First-principles data

Crystal; Symmetry; Case; Theory; Remark; Result
Rb4HCl3; No. 65; at 2 GPa; HSE06 hybrid DFT; -; theoretical band gap 5.07 eV
W4CuAl5; P4/mmm; -; DFT (PBEsol); without LO-TO splitting; top zone-centre optical mode 356 cm⁻¹
Pb3InO; No. 221; -; LDA+U; -; DOS within ~0.2 eV of EF 0.319 states/eV per atom
TiTa5Pt2; No. 115; -; MACE-MPA-0 (machine-learned potential); -; "elastic stiffness constant C44 85.33 GPa; Poisson's ratio (Hill) 0.334; isotropic aggregate VP 4.935 km s⁻¹; aggregate shear-wave velocity VS 2.465 km s⁻¹; Debye characteristic temperature from elastic data 320.4 K"
Ni2ZrGe2; No. 139; -; HSE12s+SOC; -; theoretical band gap 0.00 eV
Cd2Zn2STe2Se; No. 6; -; PET-MAD-S 1.6 (machine-learned potential); -; formation energy -0.67 eV/atom
Ti3Zn2In; No. 65; -; MACE-MPA-0 (machine-learned potential); -; bulk elastic modulus 110 GPa
HgCu2S2Te; No. 156; -; HSE06 hybrid DFT; -; volume 22.3 A^3/atom